Simulation summary

Compound  Symmetry  System  Functional  Remark  Result
ZrTi3C2Se2  P3m1  neutral Se_Ti defect (site 1 of 3), calculated in a cell of 32 atoms  HSE06  -  theoretical HOMO-LUMO energy gap ΔEHL 0.000 eV
Pb3TiO5  P21  Ag substituting for Pb (site 2 of 3), 16.7% Ag  r2SCAN  -  theoretical HOMO-LUMO energy gap ΔEHL 0.575 eV
In7P4Sb3  P1  -  r2SCAN  -  theoretical HOMO-LUMO energy gap ΔEHL 0.113 eV
BaTiNiAs2  I-4m2  neutral Ni_Ti defect, calculated in a cell of 25 atoms  r2SCANh  doubtful: the moment doesn't fit the electron count, so bands are partly filled on this k-mesh  theoretical HOMO-LUMO energy gap ΔEHL 0.000 eV; total spin magnetic moment of the cell 3.75 μ_B; largest atomic spin magnetic moment 0.763 μ_B